Simulation summary

PbPd5As (No. 123) by DFT-r2SCAN => calculated density 11.52 g cm⁻³, energy relative to competing phases -25 meV per atom, cohesive energy (E_coh) 4.11 eV per atom, electronic DOS g(EF) 0.42 per eV per atom